{"formula": "Pd4Au4Bi", "case": "(100) film, about 9 Å thick (on the ordered crystal's own axes), with Cu for the outermost Au", "xc": "HSE", "average DOS within approximately ±0.2 eV of the Fermi level [states/eV per atom]": 0.403}
{"formula": "Ba3Cu4P4", "sg": "P-3m1", "case": "As(P) defect (3-fold site), site fraction 1/12", "xc": "r2SCAN+SOC", "substitutional energy [eV]": 0.0}